WC gives MnAg$_2$MgO$_4$ [P2/m, #10] a largest local spin magnetic moment μ$_{spin}$ of 2.767 μB.

r2SCAN+D3(BJ) gives VSrO$_3$ [P2$_1$/m, #11] a largest local spin magnetic moment μ$_{spin}$ of 0.807 μB.